Simulation summary

BiSb3SeTe5 in Cm, No. 8 (+2.4% isotropic strain within the (010) plane) was studied in PBE+D3(BJ), where its volume per atom equals 32.2 A^3/atom.